Relaxed structures from a DFT study of Ga on In's site at the In core of the 30° Shockley partial in InP (F-43m)

They can include metastable forms and reference structures, such as a clean host or a free molecule. Learned potentials proposed many of the starting structures, and made any amorphous part.

The defect in the dipole's cell (GaIn287P288, charge +1, net moment 1 μB), relaxed in r2SCAN:
576
Lattice="22.3452 -20.4671 0.9988 21.172 20.4671 -0.9253 0 0 16.707" pbc="T T T"
P 13.006 9.791 -0.402
P 27.513 9.78 -0.253
In 15.432 10.641 -0.28
In 29.912 10.634 -0.343
P 15.461 13.206 -0.263
In 17.973 3.839 -0.152
P 17.896 6.391 -0.226
P 25.144 6.375 -0.189
In 20.315 7.23 -0.188
In 27.546 7.228 -0.244
P 20.285 9.786 -0.208
In 22.698 10.631 -0.201
P 22.699 13.188 -0.166
In 17.889 14.045 -0.179
In 25.105 14.037 -0.199
P 22.818 2.969 -0.101
In 25.222 3.82 -0.12
P 17.962 16.603 -0.091
P 25.13 16.592 -0.119
In 20.387 17.474 -0.066
In 15.863 0.444 0.038
In 22.947 0.416 0.03
P 13.525 -0.479 0.141
In 13.55 -3.034 0.294
In 27.992 -2.971 0.252
P 30.526 -7.232 0.398
P 32.973 -3.749 0.388
In 11.178 -6.568 0.483
In 32.945 -6.332 0.493
P 11.228 -4.053 0.494
P 8.74 -7.291 0.618
In 6.348 -3.008 0.737
In 35.412 -2.913 0.834
P 6.393 -0.444 0.87
In 4.06 0.47 0.987
P 42.946 -0.434 1.084
In 40.55 0.432 1.14
P 35.622 -0.372 1.228
P 4.407 3.004 1.242
In 6.859 3.833 1.304
P 6.921 6.39 1.421
In 35.891 3.884 1.483
P 9.976 -0.638 1.632
P 33.449 3.19 1.577
P 35.969 6.433 1.554
In 9.36 7.204 1.619
P 11.894 2.923 1.719
In 31.146 7.273 1.703
P 31.135 9.819 1.727
In 11.795 10.67 1.668
In 14.304 3.828 1.846
P 14.245 6.385 1.766
P 28.76 6.39 1.836
P 16.652 9.792 1.818
In 26.311 10.63 1.843
In 28.863 3.834 1.88
P 21.527 6.379 1.908
In 16.669 7.233 1.851
In 23.937 7.226 1.899
P 23.904 9.782 1.885
In 19.074 10.635 1.878
P 19.091 13.194 1.912
P 26.305 13.185 1.875
In 21.506 14.047 1.931
P 31.261 -0.448 2.006
P 19.19 2.979 1.959
P 26.458 2.978 1.961
In 21.603 3.824 1.978
P 21.565 16.606 2.019
In 23.977 17.471 1.995
P 24.168 -0.439 2.127
In 12.245 0.411 2.144
In 19.355 0.43 2.14
In 26.558 0.426 2.108
In 21.93 -16.616 2.241
P 16.953 -0.424 2.188
In 33.497 0.714 2.237
P 19.519 -17.478 2.283
P 22.003 -14.059 2.331
In 24.42 -13.209 2.339
In 21.993 -6.39 2.341
P 21.928 -3.835 2.267
In 17.104 -2.978 2.3
In 24.339 -2.991 2.278
In 17.197 -13.188 2.391
P 17.199 -10.636 2.424
P 24.443 -10.65 2.372
In 19.608 -9.79 2.374
In 26.864 -9.807 2.418
P 19.582 -7.235 2.358
P 26.854 -7.247 2.388
In 14.753 -6.402 2.447
P 14.711 -3.846 2.408
P 29.231 -3.836 2.366
In 31.648 -2.951 2.407
In 29.275 -6.397 2.465
In 9.963 -3.103 2.476
P 31.727 -10.686 2.565
In 12.374 -9.818 2.566
P 12.357 -7.269 2.608
P 34.163 -7.22 2.606
In 7.535 -6.44 2.715
In 36.597 -6.395 2.817
P 7.56 -3.888 2.775
In 7.823 0.43 2.802
P 36.657 -3.831 2.899
In 39.106 -3.005 3.003
P 2.971 -0.436 3.093
In 0.583 0.439 3.143
P 39.374 -0.456 3.218
In 36.986 0.378 3.304
P 8.134 2.93 3.377
P 37.069 2.963 3.541
In 10.593 3.725 3.746
P 10.584 6.31 3.73
In 34.776 7.276 3.656
In 32.379 3.996 3.777
P 32.348 6.521 3.8
In 13.001 7.213 3.837
P 13.006 9.787 3.775
In 29.93 10.649 3.829
In 27.556 7.239 3.927
P 27.526 9.793 3.922
In 15.432 10.636 3.898
P 15.457 13.201 3.916
P 15.529 2.973 3.972
P 30.044 2.972 3.974
In 17.956 3.822 4.03
In 25.238 3.828 4.043
P 17.888 6.38 3.952
P 25.154 6.382 3.986
In 20.307 7.227 3.989
P 20.285 9.785 3.969
In 22.7 10.637 3.975
P 22.713 13.197 4.01
In 17.883 14.041 4.003
In 25.124 14.055 3.977
In 30.133 0.397 4.141
P 22.833 2.976 4.071
P 17.946 16.6 4.096
P 25.189 16.617 4.057
In 20.368 17.466 4.116
P 20.588 -0.432 4.218
P 27.745 -0.448 4.219
In 15.664 0.428 4.238
In 22.981 0.425 4.21
P 23.126 -17.471 4.326
In 25.549 -16.611 4.336
In 18.296 -16.622 4.374
P 25.627 -14.054 4.432
In 20.796 -13.205 4.424
P 23.207 -7.24 4.437
In 18.38 -6.389 4.45
P 18.321 -3.835 4.382
P 25.564 -3.845 4.385
In 20.723 -2.984 4.351
In 27.98 -2.994 4.428
P 13.224 -0.433 4.369
P 18.386 -14.061 4.465
In 28.052 -13.209 4.501
P 20.811 -10.646 4.46
P 28.09 -10.646 4.518
In 16.004 -9.792 4.524
In 23.226 -9.798 4.456
P 15.977 -7.242 4.518
In 25.626 -6.401 4.466
P 32.989 -3.73 4.549
In 13.477 -2.984 4.475
P 13.605 -10.651 4.619
In 30.517 -9.799 4.632
P 30.532 -7.223 4.571
In 11.115 -6.358 4.669
In 32.95 -6.318 4.663
P 11.059 -3.767 4.687
P 8.736 -7.264 4.794
In 6.434 -3 4.905
In 35.456 -2.971 4.998
P 6.734 -0.439 4.995
In 4.288 0.429 5.132
In 33.6 0.688 5.069
P 42.892 -0.442 5.279
In 40.51 0.436 5.343
P 35.83 -0.463 5.431
P 4.44 2.984 5.409
In 6.881 3.817 5.462
P 6.931 6.38 5.584
In 35.955 3.914 5.655
P 35.984 6.457 5.733
In 9.363 7.205 5.787
In 11.794 10.671 5.842
P 11.843 2.888 5.926
P 33.567 3.123 5.854
P 14.231 6.362 5.948
In 31.142 7.299 5.907
P 31.132 9.84 5.917
In 14.276 3.797 6.035
In 28.824 3.837 6.039
P 28.762 6.394 6.011
In 16.658 7.221 6.028
P 16.648 9.783 5.997
In 26.31 10.625 6.016
P 19.196 2.981 6.13
P 26.433 2.973 6.146
In 21.608 3.826 6.146
P 21.527 6.38 6.082
In 23.937 7.225 6.071
P 23.903 9.78 6.06
In 19.07 10.63 6.055
P 19.092 13.191 6.088
P 26.3 13.178 6.056
In 21.508 14.047 6.104
P 31.509 -0.363 6.216
P 21.57 16.607 6.188
In 23.982 17.48 6.155
P 16.971 -0.432 6.285
P 24.172 -0.439 6.32
In 19.364 0.431 6.276
In 26.565 0.421 6.298
In 21.917 -16.61 6.417
P 19.502 -17.473 6.453
P 21.999 -14.053 6.507
In 24.415 -13.196 6.516
P 24.446 -10.638 6.547
P 19.585 -7.23 6.543
In 21.997 -6.388 6.523
P 14.712 -3.852 6.535
P 21.931 -3.833 6.454
P 29.264 -3.813 6.535
In 17.104 -2.984 6.457
In 24.343 -2.991 6.46
In 17.214 -13.177 6.566
P 17.207 -10.626 6.609
In 19.616 -9.784 6.555
In 26.869 -9.796 6.597
P 26.867 -7.233 6.564
In 14.76 -6.406 6.604
In 29.291 -6.38 6.638
In 31.681 -2.901 6.568
In 12.105 0.404 6.565
P 31.727 -10.685 6.738
In 12.377 -9.818 6.698
P 12.361 -7.272 6.697
P 34.161 -7.218 6.778
In 7.53 -6.455 6.904
In 9.928 -3.101 6.916
In 36.599 -6.413 7.005
P 7.53 -3.907 6.995
P 36.657 -3.852 7.095
In 39.098 -2.999 7.192
P 3 -0.424 7.187
In 7.681 0.446 7.228
In 0.604 0.441 7.274
P 39.34 -0.445 7.436
In 36.973 0.468 7.506
P 8.09 2.966 7.578
P 9.933 -0.628 7.741
P 37.107 3.015 7.736
In 34.771 7.301 7.828
In 10.561 3.745 7.942
P 10.575 6.324 7.908
In 32.369 3.931 7.952
P 32.364 6.471 7.976
In 12.997 7.218 8.013
P 13.005 9.792 7.95
In 29.912 10.64 8.018
P 15.56 2.98 8.145
P 17.895 6.393 8.129
In 27.546 7.229 8.101
P 20.285 9.786 8.146
P 27.514 9.781 8.099
In 15.433 10.635 8.079
P 15.462 13.2 8.103
P 30.017 3.007 8.151
In 17.974 3.841 8.202
In 25.215 3.824 8.224
P 25.144 6.378 8.163
In 20.314 7.23 8.165
In 22.699 10.631 8.152
P 22.7 13.187 8.188
In 17.889 14.046 8.179
In 25.107 14.037 8.154
P 25.131 16.592 8.236
In 30.201 0.463 8.25
P 22.813 2.971 8.25
P 17.959 16.607 8.274
In 20.386 17.473 8.293
P 20.542 -0.427 8.399
P 27.821 -0.435 8.381
In 15.861 0.446 8.391
In 22.947 0.418 8.387
P 23.127 -17.47 8.495
In 25.554 -16.613 8.496
In 20.705 -2.979 8.528
P 13.524 -0.477 8.495
In 18.343 -16.607 8.568
P 25.629 -14.055 8.598
P 18.396 -14.05 8.646
In 20.806 -13.197 8.605
P 20.821 -10.64 8.638
In 23.235 -9.792 8.636
P 23.22 -7.234 8.614
In 18.366 -6.382 8.628
In 25.638 -6.391 8.641
P 18.298 -3.826 8.561
P 25.586 -3.833 8.56
In 13.55 -3.032 8.648
In 28.006 -2.987 8.597
In 28.059 -13.222 8.668
P 28.09 -10.655 8.693
In 15.99 -9.784 8.701
P 15.958 -7.229 8.699
P 30.526 -7.228 8.749
P 32.966 -3.747 8.726
P 13.578 -10.616 8.797
In 30.515 -9.805 8.808
In 11.179 -6.566 8.837
In 32.946 -6.337 8.84
P 11.229 -4.051 8.848
P 8.74 -7.286 8.975
In 6.349 -3.009 9.091
In 35.416 -3.003 9.172
P 6.395 -0.445 9.225
In 4.062 0.47 9.343
P 42.949 -0.434 9.451
In 40.556 0.436 9.52
P 35.712 -0.446 9.556
P 4.405 3.005 9.594
In 6.859 3.834 9.657
P 6.921 6.391 9.774
In 35.98 3.925 9.852
P 35.974 6.462 9.903
P 9.977 -0.638 9.985
In 33.553 0.676 10.016
In 9.359 7.205 9.972
In 11.794 10.67 10.021
P 11.894 2.923 10.072
P 33.558 3.159 10.091
P 14.245 6.386 10.119
In 31.15 7.283 10.076
P 31.136 9.827 10.092
In 14.305 3.828 10.2
In 28.805 3.85 10.235
P 28.761 6.401 10.187
In 16.669 7.233 10.207
P 16.653 9.792 10.178
P 23.905 9.782 10.238
In 19.074 10.634 10.233
In 26.312 10.63 10.196
P 26.307 13.185 10.229
P 19.191 2.98 10.313
P 26.424 2.971 10.318
In 21.604 3.826 10.332
P 21.526 6.38 10.261
In 23.936 7.227 10.252
P 19.092 13.193 10.267
In 21.508 14.046 10.285
In 23.979 17.47 10.35
P 31.373 -0.435 10.424
In 26.584 0.42 10.449
P 21.567 16.604 10.374
P 16.95 -0.423 10.541
P 24.186 -0.438 10.473
In 12.245 0.412 10.498
In 19.35 0.431 10.492
In 21.931 -16.613 10.601
P 21.933 -3.832 10.62
In 24.346 -2.989 10.63
P 19.516 -17.472 10.651
P 22.004 -14.055 10.687
In 17.212 -13.177 10.744
In 24.422 -13.206 10.694
P 24.447 -10.645 10.726
In 19.614 -9.785 10.728
P 19.586 -7.23 10.711
P 26.863 -7.238 10.743
In 21.998 -6.387 10.694
P 29.252 -3.823 10.721
In 17.104 -2.976 10.654
P 17.204 -10.627 10.777
In 26.868 -9.801 10.773
In 14.754 -6.4 10.801
In 29.286 -6.39 10.82
P 14.711 -3.844 10.762
In 9.964 -3.103 10.831
In 31.686 -2.984 10.785
P 31.726 -10.685 10.918
In 12.376 -9.815 10.92
P 12.359 -7.267 10.962
P 34.159 -7.218 10.96
In 7.537 -6.441 11.074
P 7.562 -3.889 11.13
In 36.593 -6.396 11.182
In 7.826 0.43 11.155
P 36.64 -3.827 11.277
In 39.088 -2.996 11.36
P 2.974 -0.437 11.45
In 0.587 0.439 11.505
P 39.306 -0.436 11.575
In 36.934 0.471 11.692
P 8.135 2.931 11.729
P 37.071 3.023 11.95
In 34.773 7.268 12.019
In 10.594 3.726 12.099
P 10.585 6.311 12.083
P 13.005 9.789 12.129
In 32.342 3.93 12.241
P 32.357 6.467 12.154
In 13.001 7.214 12.19
In 29.932 10.645 12.197
P 15.529 2.973 12.326
P 29.993 3 12.331
P 17.888 6.378 12.307
P 25.151 6.383 12.339
In 20.308 7.226 12.344
In 27.551 7.243 12.28
P 20.287 9.784 12.323
P 27.526 9.796 12.276
In 15.43 10.642 12.255
In 22.7 10.636 12.329
P 15.453 13.209 12.279
In 25.125 14.053 12.331
P 22.83 2.975 12.428
In 17.956 3.821 12.384
In 25.234 3.83 12.412
P 22.715 13.195 12.363
In 17.881 14.046 12.354
P 17.94 16.606 12.445
P 25.191 16.615 12.41
In 22.979 0.423 12.55
In 30.156 0.463 12.504
In 20.365 17.466 12.469
P 20.587 -0.434 12.565
P 27.778 -0.442 12.559
In 15.663 0.428 12.592
P 23.129 -17.471 12.683
In 25.552 -16.61 12.69
P 18.32 -3.837 12.735
P 25.572 -3.839 12.737
In 20.722 -2.986 12.703
P 13.223 -0.434 12.723
In 18.318 -16.606 12.755
P 25.627 -14.053 12.786
P 18.387 -14.049 12.825
In 20.8 -13.199 12.781
P 20.813 -10.641 12.816
In 23.229 -9.795 12.811
P 23.21 -7.236 12.791
In 18.378 -6.391 12.803
In 25.63 -6.397 12.819
In 13.477 -2.985 12.83
In 27.99 -2.99 12.783
In 28.053 -13.209 12.854
P 28.089 -10.647 12.873
In 16.001 -9.797 12.878
P 15.975 -7.246 12.872
P 30.528 -7.226 12.93
P 32.98 -3.745 12.933
P 13.6 -10.658 12.974
In 30.516 -9.801 12.986
In 11.115 -6.361 13.025
In 32.949 -6.332 13.026
P 11.059 -3.769 13.042
P 8.737 -7.267 13.154
In 6.436 -2.999 13.259
P 6.738 -0.439 13.349
In 35.426 -2.919 13.364
In 4.293 0.429 13.486
P 42.872 -0.441 13.627
P 35.628 -0.372 13.717
In 40.486 0.434 13.693
P 4.444 2.984 13.761
In 6.884 3.817 13.815
P 6.932 6.38 13.938
In 35.893 3.914 14.081
P 35.967 6.454 14.1
In 9.364 7.206 14.141
In 11.795 10.671 14.198
P 11.843 2.888 14.28
P 14.231 6.363 14.301
In 31.154 7.258 14.27
P 16.648 9.783 14.349
P 31.138 9.806 14.273
P 33.467 3.18 14.39
In 14.276 3.797 14.389
In 28.836 3.853 14.449
P 21.528 6.378 14.436
P 28.756 6.402 14.363
In 16.658 7.221 14.382
In 23.937 7.224 14.428
P 23.902 9.779 14.414
In 19.071 10.631 14.407
In 26.309 10.624 14.372
P 19.093 13.191 14.437
P 26.299 13.177 14.411
P 19.195 2.978 14.485
P 26.444 2.976 14.508
In 21.607 3.824 14.504
In 21.509 14.047 14.456
P 21.572 16.606 14.538
In 23.983 17.48 14.506
P 16.971 -0.435 14.638
P 31.346 -0.432 14.594
In 19.366 0.428 14.627
In 26.549 0.422 14.628
P 24.16 -0.441 14.659
P 19.512 -17.478 14.82
In 21.924 -16.611 14.776
P 21.929 -3.835 14.806
In 17.102 -2.987 14.81
In 24.34 -2.991 14.811
P 21.998 -14.055 14.863
In 17.203 -13.183 14.929
In 24.413 -13.199 14.871
P 24.442 -10.642 14.902
In 19.609 -9.788 14.91
P 19.581 -7.233 14.897
P 26.857 -7.241 14.92
In 21.993 -6.39 14.876
P 14.71 -3.858 14.889
P 29.238 -3.832 14.9
In 12.106 0.404 14.919
In 33.596 0.683 14.927
P 17.199 -10.632 14.965
In 26.864 -9.802 14.953
In 14.757 -6.413 14.959
In 29.279 -6.395 15
In 31.656 -2.958 14.964
P 31.728 -10.685 15.092
In 12.374 -9.829 15.057
P 12.36 -7.282 15.052
P 34.161 -7.22 15.139
In 7.529 -6.453 15.259
P 7.53 -3.906 15.35
In 9.928 -3.102 15.27
In 36.589 -6.38 15.358
P 36.635 -3.812 15.454
In 39.088 -2.999 15.542
P 2.998 -0.424 15.536
In 0.602 0.439 15.618
In 7.683 0.447 15.582
P 39.298 -0.445 15.775
In 36.906 0.427 15.848
P 8.091 2.966 15.932
P 9.934 -0.628 16.095
P 37.095 2.985 16.102
In 34.733 7.258 16.202
In 10.562 3.746 16.296
P 10.576 6.325 16.262
P 32.338 6.351 16.335
Ga 32.346 3.974 16.352
In 12.997 7.218 16.367
P 15.559 2.978 16.499
P 30.143 3.055 16.496
In 30.12 0.477 16.628
P 27.749 -0.421 16.73
P 23.134 -17.473 16.848
In 25.559 -16.614 16.849
P 20.542 -0.431 16.751
In 18.32 -16.615 16.921
P 18.295 -3.833 16.914
P 25.576 -3.833 16.914
In 20.702 -2.983 16.88
P 18.389 -14.057 17.002
P 25.63 -14.057 16.951
In 20.798 -13.202 16.96
In 28.059 -13.223 17.021
P 28.089 -10.658 17.046
P 20.816 -10.644 16.992
In 23.23 -9.796 16.99
P 23.214 -7.238 16.968
In 18.359 -6.391 16.982
In 25.631 -6.392 16.997
In 15.973 -9.804 17.058
P 15.95 -7.245 17.053
P 13.561 -10.65 17.155
In 30.516 -9.807 17.162
